Computed values

Within PET-OMat-S (machine-learned potential), Al<sub>5</sub>Ga<sub>3</sub>As<sub>3</sub>Sb<sub>5</sub> in R3m, No. 160 is found to have a lowest optical phonon frequency at Γ (imaginary shown as negative) of 25.36 cm-1.
Cu<sub>2</sub>IrCoHf<sub>2</sub>Sc<sub>2</sub> in P-4m2, No. 115 (+4.5% biaxial (100) strain at constant perpendicular cell length) was studied in r2SCAN, where its average DOS within approximately ±0.2 eV of the Fermi level equals 0.714 states/eV per atom, its ΔE vs. the undeformed cell equals 60.21 meV/atom and its mean in-plane stress σ<sub>∥</sub> (positive = tensile) equals 11.88 GPa.
Within HSE06, Ga<sub>3</sub>Pt<sub>4</sub>HfSr<sub>2</sub> in P-4m2, No. 115 (remark: doubtful: it includes the strain energy of another functional's geometry) is found to have an enthalpy of formation of -0.95 eV per atom.
Within HSE06, HgAg<sub>2</sub>Sc<sub>3</sub> in P4/mmm, No. 123 is found to have an atomic volume of 20.6 Å³ per atom.
Within r2SCAN, half-Heusler NiScSb is found to have a computed smallest valence-to-conduction band gap at the same k-point of 1.332 eV.
Within r2SCAN, Mn<sub>2</sub>CdMgTe<sub>4</sub> in R3m, No. 160 (remark: not the ground state) is found to have an enthalpy of formation of -0.68 eV per atom.
Within MEAM (force field), Al<sub>4</sub>Ni<sub>3</sub>Co in Pmmm, No. 47 (+1% equibiaxial strain in (100)) is found to have an atomic volume of 12.0 Å³ per atom.
Within rMS-RPBEl, V<sub>2</sub>CrBaAgNaO<sub>8</sub> in P3m1, No. 156 (remark: doubtful: it includes the strain energy of another functional's geometry) is found to have an enthalpy of formation of -2.00 eV per atom.
FeBaSeO6 in P312 was studied in PET-OMat-S+D3(BJ) (machine-learned potential), where its atomic volume equals 14.2 Å³ per atom.
Within PBEsol, Al<sub>2</sub>PdF<sub>5</sub> in P4/mmm, No. 123 is found to have an average DOS within approximately ±0.2 eV of the Fermi level of 0.107 states/eV per atom.
Within r2SCAN, NiCuIr<sub>4</sub>W<sub>2</sub> in P4/nmm, No. 129 (+3% biaxial (001) strain at constant perpendicular cell length) is found to have an average DOS within approximately ±0.4 eV of the Fermi level of 0.651 states/eV per atom, a ΔE vs. the undeformed cell of 49.11 meV/atom and a mean in-plane stress σ<sub>∥</sub> (positive = tensile) of 17.74 GPa.
Fe4Co3PdB4 in Amm2 was studied in r2SCAN, where its net spin moment equals 1.14 μ_B/atom.